DFT results

[r²SCAN on r²SCAN+rVV10 geometries] hydroxylated wurtzite-phase ZnO(10-10) carrying 3.0 terminal and 3.0 bridging OH with 3.0 co-adsorbed H2O per nm², Zn atom (in C2H5Zn; bonded to C, and to 2 O of the surface) of the adsorbed product of the step O-H* + ZnEt2 → O-ZnEt* + C2H6, surface coverage 0.75 nm⁻² (remark: the product may have lower forms): initial-state Bader charge of Zn (no core hole) = 0.99 e, Bader charge of Zn with the core hole (hole charge included) = 1.55 e, ΔN_Bader of the adsorbate (core-hole state minus ground state, overestimates charge transfer) = 0.25
[r²SCAN] NiSi2 (Fm-3m), Zn migration by the vacancy mechanism, on Si's site, paired with a vacancy of Si: zinc Bader net charge in the minimum-energy state = 0.39 e, magnetic moment of the zinc atom in the minimum-energy configuration = 0 μB, ground-state relaxation volume = -10.3 Å3, closest Zn-Ni contact in the lowest-energy structure = 2.42 angstrom, closest Zn-Si contact in the lowest-energy structure = 2.66 angstrom
[r²SCAN] CMo (P-6m2), zinc diffusion via vacancies, substitutional on the Mo site, paired with V_Mo: Bader charge on Zn at the saddle point = 0.85 e, local magnetic moment on Zn in the transition state = 0 μB, relaxation volume ΔV_rel at the transition state = 1.1 Å3, shortest Zn-C interatomic distance at the saddle point = 2.28 angstrom, shortest Zn-Mo interatomic distance at the saddle point = 2.78 angstrom
[r²SCAN] Mo2C (Pbcn), Zn on C's site: Bader charge on Zn = -0.69 e, atomic magnetic moment of zinc = 0 μB, trace of the relaxation volume tensor = 12.6 Å3, minimum Zn-Mo distance = 2.34 angstrom, minimum Zn-C distance = 3.00 angstrom
[r²SCAN] CW2 (P-31m), zinc diffusion via vacancies, substitutional on the W site, paired with V_W: Bader charge on Zn at the saddle point = 0.45 e, local magnetic moment on Zn in the transition state = 0 μB, relaxation volume ΔV_rel at the transition state = -4.8 Å3, shortest Zn-C interatomic distance at the saddle point = 2.15 angstrom, shortest Zn-W interatomic distance at the saddle point = 2.63 angstrom
[r²SCAN] Rh (Fm-3m), (111) cleavage through a layer of substitutional Zn on Rh sites, zinc sheet concentration 4.0/nm², equivalent to 1 in every 4 primitive planar cells, neutral supercell, split at an interlayer distance of 2.19 Å and then relaxed, Zn on the exposed face (remark: r2SCAN probably overstates the clean faces' magnetism): Bader charge on Zn = 0.45 e, minimum Zn-Rh distance = 2.69 angstrom, height of zinc relative to the outermost substrate atom = 0.12 angstrom
[r²SCAN] GaN, complex of substitutional zinc on the gallium site and substitutional fluorine on the nitrogen site, charge +1, atom: Zn with 3 N at 1.94 to 1.95 Å and 1 F at 2.43 Å, part of the defect: ground-state partial charge on zinc from Bader analysis = 1.08 e
[r²SCAN] anatase O2Ti (I4_1/amd), substitutional zinc on the titanium site, charge 0, atom: Zn with 5 O at 1.94 to 2.15 Å, part of the defect (remark: metastable, as the same atoms form a lower defect): ground-state partial charge on zinc from Bader analysis = 1.42 e
[r²SCAN] Zn atom occupying an Ru site in amorphous Ru50Zr50, arithmetic mean over sites (remark: a learned potential made the glass): Bader charge of Zn = -0.62 e, Bader volume of Zn = 17.2 Å3, on-site magnetic moment of Zn = 0 μB, distance between Zn and the closest atom = 2.65 angstrom
[r²SCAN] bixbyite In2O3, complex of substitutional zinc on the indium site and substitutional tungsten on the indium site, charge +2, on the In site with 6 O at 2.13 to 2.23 Å, atom: Zn with 4 O at 1.96 to 2.15 Å, part of the defect: ground-state partial charge on zinc from Bader analysis = 1.33 e
[r²SCAN on r²SCAN+rVV10 geometries] zinc-blende ZnS(110) at 1 ML H2S (one per top Zn), a third of it split into SH and H, surface Zn atom (bonded to 3 S, and to Cl of the adsorbate; 2.0 Å below the adsorbate-free surface's top heavy atom) beside reacted HCl (split into Cl (on Zn) and H (on S)), surface coverage 0.82 nm⁻² (remark: the surface is metastable, as it has a lower form; other products may be lower): initial-state Bader charge of Zn (no core hole) = 0.99 e, Bader charge of Zn with the core hole (hole charge included) = 1.49 e
[r²SCAN on r²SCAN+rVV10 geometries] InGaZnO4 (amorphous, 6.9 surface OH per nm²), surface Zn atom (bonded to 4 O; 2.6 Å below the adsorbate-free surface's top heavy atom) beside the adsorbed product of the step O-H* + O-AlCl2* → (O)2AlCl* + HCl (earlier: AlCl3 monomer binds at O-H and loses Cl as HCl), surface coverage 0.86 nm⁻² (remark: one small patch, and a learned potential made the glass; the surface is metastable, as it has a lower form; the product may have lower forms): initial-state Bader charge of Zn (no core hole) = 1.28 e, Bader charge of Zn with the core hole (hole charge included) = 1.88 e